Calculated properties

optB86b-vdW gives TiGeSb2S6 (P6322) (no spin) a V/N of 24 Å³/atom.

derived from the RPA on the spins' coupling (on r²SCAN+U's orbitals) gives Cu$_3$Sr$_2$O$_5$ (Cmmm, no. 65) an energy gain of the best antiparallel spin arrangement over parallel alignment in the random phase approximation of 193 meV per magnetic atom.

r2SCAN predicts that InCuMn$_2$ (F$\bar{4}$3m, no. 216) has a bulk modulus B$_0$ of 93 GPa.

r2SCAN predicts that Os$_2$CoMn$_6$ (C2/m, no. 12) has a bulk modulus B$_0$ of 147 GPa.

r2SCAN predicts that the (11$\bar{2}$2) face of Pt$_3$Zr$_5$C (P6$_3$/mcm, no. 193) has a surface energy γ of 1.9 J/m2.

PBEsol+DMFT at 600 K with a fixed double counting, paramagnetic gives InMn$_6$Mo$_2$WTi$_2$ (Immm, no. 71) (double counting: fixed, bands: pbesol, kelvin: 600) a band gap of the paramagnetic state from DMFT of 0.0 eV, a DMFT mass renormalization of 1.80, a coefficient of the T-linear electronic heat capacity per formula unit in DMFT of 53.4 mJ/(mol K²), a largest screened local moment along one axis from paramagnetic DMFT of 0.74 Bohr magnetons and a largest DMFT instantaneous on-site magnetic moment (z component) of 2.17 Bohr magnetons.

r²SCAN+U gives TiNi$_2$O$_4$ (Fd$\bar{3}$m, no. 227) a rigidity modulus of 75 GPa and a modulus of elasticity in tension of 199 GPa.

r2SCAN gives L10 CoNi (P4/mmm) a bulk modulus B$_0$ of 224 GPa.